Compound  Space group  Theory  Remark  Formation energy from the elements [eV atom⁻¹]
KSePS  Cc  r²SCAN  -  -0.75
Ra2LaFeO6  Fm-3m  GGA-PBEsol  not the ground state  -2.43